tetragonal BeCaSi in P4/nmm by r2SCAN meta-GGA -> magnetic moment 0.00 μB per atom
Ba23Ca17O40 in P3, no spin by r2SCAN meta-GGA -> volume 18.5 Å³ per atom
tetragonal Ir5Ta2Si in P-4m2 by r2SCAN meta-GGA -> volume 15.4 Å³ per atom
monoclinic ZrSc2Y2P3 in P21/m by r²SCAN+rVV10 -> density 4.52 g/cm³, cohesive energy 5.53 eV/atom, states at Fermi level 0.369 per eV per atom
NiAs-type CoSe by r2SCAN meta-GGA -> density 7.32 g/cm³, cohesive energy 3.85 eV/atom, states at Fermi level 0.505 per eV per atom; vs experiment: density 7.65 g/cm³ (hexagonal, 298 K), cohesive energy 721 kJ/mol (heats of formation)
trigonal Sn2Zn5Pt3 in P-3m1 by PET-MAD, harmonic, on a structure that the potential relaxed and DFT didn't -> lowest optical phonon at Γ (negative if imaginary) by a learned potential 26 cm⁻¹, highest phonon at Γ without the LO shift by a learned potential 212 cm⁻¹, lowest phonon among the waves that double the cell (negative if imaginary) by a learned potential 8 cm⁻¹, most imaginary phonon (negative, or 0 if there is none) by a learned potential 0 cm⁻¹, top of the phonon spectrum by a learned potential 225 cm⁻¹, mean phonon frequency by a learned potential 122 cm⁻¹
orthorhombic AlFeCuAgTe4 in Pmm2, (101) surface plane by r²SCAN+rVV10 (remark: may be polar) -> surface energy 0.45 J/m²
MgF2 in P63/mmc, no spin by r2SCAN meta-GGA -> formation energy -3.42 eV per atom; vs experiment: MgF2 (sellaite, P42/mnm): formation enthalpy -1102 kJ/mol (298 K)